{"formula": "hexagonal AlGa2Y6", "sg": "P-62m", "case": "neutral Al on the Y site (11-fold site), 27 atoms per supercell, pure elements as reference", "xc": "HSE06", "remark": "doubtful: it includes the strain energy of another functional's geometry", "E_f [eV]": 0.5}
{"formula": "monoclinic GaIn3Se2Te2", "sg": "Pm", "case": "neutral Cu interstitial, 32 atoms per supercell, pure elements as reference", "xc": "SevenNet-l3i5+D3(BJ) (machine-learned potential)", "E_f [eV]": 0.9}
{"formula": "monoclinic Ge3Si4Sn5", "sg": "Pm", "case": "neutral Si on the Sn site (site 5 of 5), 24 atoms per supercell, pure elements as reference", "xc": "PET-OMAD-S (machine-learned potential)", "E_f [eV]": 0.0}
{"formula": "U4Re7Si6", "sg": "Im-3m", "case": "neutral Si interstitial, 34-atom cell, from the pure elements", "xc": "PBEsol+SOC", "remark": "doubtful: it includes the strain energy of another functional's geometry", "E_f [eV]": 3.3}
{"formula": "tetragonal Al5HfRh2", "sg": "I4/mmm", "case": "neutral interstitial Al, 40 atoms per supercell, pure elements as reference", "xc": "r2SCAN", "E_f [eV]": 1.5}
{"formula": "RbK2H2F", "sg": "I4/mmm", "case": "neutral H vacancy, 30-atom cell, from the pure elements", "xc": "SevenNet-l3i5 (machine-learned potential)", "E_f [eV]": 0.2}
{"formula": "In5GaP4Sb2", "sg": "Cm", "case": "neutral Sb interstitial, 36-atom cell, from the pure elements", "xc": "r2SCAN", "E_f [eV]": 2.5}
{"formula": "hexagonal AlC2Nb2W", "sg": "P63mc", "case": "neutral Al on the W site, 48 atoms per supercell, pure elements as reference", "xc": "OFR2", "remark": "doubtful: it includes the strain energy of another functional's geometry", "E_f [eV]": 0.6}
{"formula": "triclinic B2K2Se7", "sg": "P-1", "case": "neutral K vacancy defect, 44 atoms per supercell, pure elements as reference", "xc": "PBEsol", "E_f [eV]": 3.2}
{"formula": "triclinic AgCN4H4", "sg": "P-1", "case": "neutral H vacancy defect (site 4 of 4), 40 atoms per supercell, pure elements as reference", "xc": "r²SCAN+D3(BJ)", "E_f [eV]": 1.9}
{"formula": "orthorhombic Mg14NiSn", "sg": "Amm2", "case": "neutral interstitial Sn, 32 atoms per supercell, pure elements as reference", "xc": "PBEsol", "remark": "doubtful: a label or description may not fit the structure that was computed", "E_f [eV]": -0.3}
{"formula": "rhombohedral CuHf2InO6", "sg": "R3", "case": "neutral Cu vacancy defect, 70 atoms per supercell, pure elements as reference", "xc": "N12", "remark": "doubtful: it includes the strain energy of another functional's geometry", "E_f [eV]": -0.2}
{"formula": "Al8P3As4Sb", "sg": "Pm", "case": "neutral Sb vacancy, 64-atom cell, from the pure elements", "xc": "PET-OMat-S (machine-learned potential)", "E_f [eV]": 2.2}
{"formula": "rhombohedral BaSrTe2", "sg": "R3m", "case": "neutral Ba on the Sr site, 28 atoms per supercell, pure elements as reference", "xc": "SevenNet-l3i5 (machine-learned potential)", "E_f [eV]": -0.1}
{"formula": "rhombohedral GeHf2Mn3", "sg": "R-3m", "case": "neutral Mn vacancy defect, 24 atoms per supercell, pure elements as reference", "xc": "r2SCAN", "remark": "doubtful", "E_f [eV]": 2.0}
{"formula": "trigonal F6Na2Ti", "sg": "P-31m", "case": "neutral Ti on the Na site, 27 atoms per supercell, pure elements as reference", "xc": "SevenNet-l3i5 (machine-learned potential)", "E_f [eV]": 1.4}
{"formula": "cubic GePtTe", "sg": "P213", "case": "neutral interstitial Ge, 24 atoms per supercell, pure elements as reference", "xc": "MACE-MPA-0+D3(BJ) (machine-learned potential)", "E_f [eV]": 2.4}
{"formula": "tetragonal Ca2Ge4Pt3Ta", "sg": "P-4m2", "case": "neutral Pt vacancy defect (5-fold site), 30 atoms per supercell, pure elements as reference", "xc": "r²SCAN+SOC", "E_f [eV]": 1.8}
{"formula": "tetragonal Cu2MoSe4", "sg": "I-42m", "case": "neutral Cu vacancy defect, 35 atoms per supercell, pure elements as reference", "xc": "r²SCAN+rVV10", "E_f [eV]": 1.4}
{"formula": "tetragonal Ba2MoO6Ti", "sg": "I4/mmm", "case": "neutral Ba vacancy defect, 30 atoms per supercell, pure elements as reference", "xc": "r2SCAN", "E_f [eV]": 4.7}
{"formula": "monoclinic AlIrMo4Nb2", "sg": "Pm", "case": "neutral Al vacancy defect, 32 atoms per supercell, pure elements as reference", "xc": "mBEEF", "remark": "doubtful: it includes the strain energy of another functional's geometry", "E_f [eV]": 4.0}
{"formula": "tetragonal Au6Mg", "sg": "P4/mmm", "case": "neutral Mg vacancy defect, 28-atom supercell, Mg-rich conditions", "xc": "PBEsol", "E_f [eV]": 2.1}
{"formula": "TaSiC2", "sg": "R3m", "case": "neutral C vacancy (site 6 of 8), 48-atom cell, from the pure elements", "xc": "PBEsol", "E_f [eV]": 0.4}
{"formula": "Sc2Pt4ZnSi3", "sg": "P-4m2", "case": "neutral Si-on-Pt antisite (site 2 of 3), 30-atom cell, from the pure elements", "xc": "HSE06", "remark": "doubtful: it includes the strain energy of another functional's geometry", "E_f [eV]": 1.9}
{"formula": "rhombohedral Pt4Yb3", "sg": "R-3", "case": "neutral Pt vacancy defect (site 2 of 3), 28-atom supercell, Yb-rich conditions", "xc": "TPSS", "remark": "doubtful: it includes the strain energy of another functional's geometry", "E_f [eV]": -0.4}
{"formula": "tetragonal CaGa2Pt2", "sg": "P4/nmm", "case": "neutral Pt on the Ca site, 30 atoms per supercell, pure elements as reference", "xc": "r²SCAN+SOC", "remark": "doubtful: it includes the strain energy of another functional's geometry", "E_f [eV]": 3.2}
{"formula": "rhombohedral CN4NbZr4", "sg": "R3m", "case": "neutral Zr vacancy defect (site 4 of 4), 30 atoms per supercell, pure elements as reference", "xc": "PBEsol", "remark": "doubtful: it relaxed to a cell whose proportions differ from the given one's by over 8%", "E_f [eV]": 5.7}
{"formula": "Ba2Se3S", "sg": "P1", "case": "neutral Ba vacancy (site 2 of 2), 36-atom cell, from the pure elements", "xc": "HSE06", "remark": "doubtful: it includes the strain energy of another functional's geometry", "E_f [eV]": 7.3}
{"formula": "tetragonal AuLa2Rh3Sb4", "sg": "P-4m2", "case": "neutral Rh on the Sb site (site 3 of 3), 30 atoms per supercell, pure elements as reference", "xc": "r2SCAN", "E_f [eV]": 2.5}
{"formula": "triclinic As2BiS3Y6", "sg": "P-1", "case": "neutral As on the S site (site 1 of 2), 36 atoms per supercell, pure elements as reference", "xc": "PET-MAD-S 1.6 (machine-learned potential)", "E_f [eV]": 0.9}
{"formula": "monoclinic Al5AsGa3N7", "sg": "Cm", "case": "neutral Li interstitial, 32 atoms per supercell, pure elements as reference", "xc": "r²SCAN+D4", "E_f [eV]": 1.8}
{"formula": "monoclinic Fe8GaHf3", "sg": "Cm", "case": "neutral Hf vacancy defect (next to 12 Fe, 3 Ga and 1 Hf), 36 atoms per supercell, pure elements as reference", "xc": "MACE-MPA-0 (machine-learned potential)", "E_f [eV]": 3.7}